DFT results

Within DFT (PBEsol), orthorhombic BaSrO4 [Cmmm, orthorhombic] is found to have a harmonic mean of the directional hole effective masses of 2.513 m_0.

When unstrained S (Fddd) is measured, the band gap is 2.6 eV (300 K). Within DSH, trigonal S [P3_221, trigonal] (+1.5% strain applied along the [0001] axis) is found to have a computed bandgap of 3.94 eV.

orthorhombic K2Ca2I5Br [Amm2, orthorhombic] was studied in DFT (PBEsol), where its cell volume per atom equals 37.5 Å³ per atom.

Within r2SCAN meta-GGA, rhombohedral In5NP2As2 [R3m, rhombohedral] (-1.6% isotropic strain within the (0001) plane) is found to have a cell volume per atom of 24.1 Å³ per atom.

monoclinic Mg3CuS3Se [Cm, monoclinic] (constrained to the Mg3CdS3Se lattice) was studied in r2SCAN meta-GGA (remark: without LO-TO splitting), where its maximum zone-center phonon frequency (no LO-TO splitting) equals 324 cm⁻¹.

tetragonal K2ZnGeO4 [I-4, tetragonal] was studied in BLYP+U, where its cell volume per atom equals 16.4 Å³ per atom.

Within HSE06 hybrid DFT, orthorhombic ZnSnN2 [Pna21] is found to have a cell volume per atom of 13.5 Å³ per atom.

tetragonal La2Pd2PBiO2 [P4mm, tetragonal] was studied in r2SCAN meta-GGA (remark: without LO-TO splitting), where its maximum zone-center phonon frequency (no LO-TO splitting) equals 383 cm⁻¹.

Within PET-OMAD-S (machine-learned potential), monoclinic Zn2Sn2SbP3 [C2, monoclinic] is found to have a shear modulus (VRH average) of 31.18 GPa, an isotropic Young's modulus in the Voigt–Reuss–Hill (VRH) scheme of 80.18 GPa, an ω_max(Γ) of the simulation cell of 329.5 cm⁻¹, an E_mix (ref. ZnSnP2 and ZnSnSb2, both I-42d) of 26.39 meV per atom, a Poisson's ratio ν_H in the Hill approximation of 0.286 and a polycrystalline longitudinal sound velocity of 4.552 km s⁻¹.

rhombohedral Sc5InAlN7 [R3m, rhombohedral] was studied in DFT (PBEsol) (remark: without LO-TO splitting), where its maximum zone-center phonon frequency (no LO-TO splitting) equals 680 cm⁻¹.

Within DFT (PBEsol), monoclinic HgZn3SeTe2S [Pm, monoclinic] is found to have a cell volume per atom of 25.5 Å³ per atom.

KTl2InBr4 [P2/m] was studied in DFT (PBEsol), where its lowest optical phonon frequency at Γ (imaginary shown as negative) equals 19.94 cm⁻¹, its average ε_∞ equals 4.871 and its orientationally averaged refractive index in the long-wavelength limit equals 2.207.

hexagonal MoP (-1.5% isotropic strain within the (11-20) plane) was studied in rSCAN, where its density of states within about 0.2 eV of the Fermi energy equals 0.388 states/eV per atom and its mean magnitude of the group velocity on the Fermi surface equals 6.240 10⁵ m/s.

orthorhombic Hf3CO2 [Immm, orthorhombic] was studied in HSE06 hybrid DFT (remark: without LO-TO splitting), where its maximum zone-center phonon frequency (no LO-TO splitting) equals 725 cm⁻¹.

Experimentally, MnTe (P63/mmc) has a band gap of 1.3 eV (approximate). MnTe [Cmc21] was studied in HSE06 hybrid DFT, where its computed bandgap equals 2.91 eV.

monoclinic Ca2VAsO7 [Cm, monoclinic] (-0.5% strain applied along the [100] axis) was studied in mBEEF, where its cell volume per atom equals 15.0 Å³ per atom.